Within PBEsol on HSE06 geometries, Hf on Ge's site next to a vacancy of O in alpha-quartz GeO2 (space group P3121) (charge +1, spin 1/2, about C1 symmetry, nucleus: Hf with 5 O at 1.88 to 2.40 Å, part of the defect, 4.49 Å from the atom with the most spin) (remark: this charge is never the stable one) is found to have a local spin population from Voronoi analysis of 0.000 electrons.